First-principles data

Calculations on one triplet O2 molecule in Zr2Al2O7 (amorphous) (at one cell's lowest site, centred 1.73 Å from the nearest atom of the undisturbed glass, closest contact O to O 2.46 Å, at rest) with r2SCAN+rVV10 (remark: a learned potential made the glass; bonds of the glass change; the search can miss sites where the gas takes an electron or reacts) yield an atoms-in-molecules (AIM) net molecular charge of -0.20 e, a spin moment on the molecule normalized to the free-molecule value of 0.89, an internuclear distance of the molecule's bond of 1.234 Å, a maximum host-atom displacement of 0.93 Å and a deformation energy of the glass of 0.51 eV.